Calculated properties

crystal & case & functional & remark & shortest bond length Zr-O [Å] & longest bond length Zr-O [Å] & bond length Zr-N (to the adsorbate) [Å] \\
\hline
monoclinic ZrO$_2$($\bar{1}$11) hydroxylated to 4.5 bridged OH groups/nm² & surface Zr atom (bonded to 6 O, and to N of the adsorbate; 1.6 Å below the adsorbate-free surface's top heavy atom) beside intact adsorbed NH3, at a coverage of 0.75/nm² & r2SCAN+rVV10 & a bond of the surface opens & 2.06 & 2.29 & 2.40 \\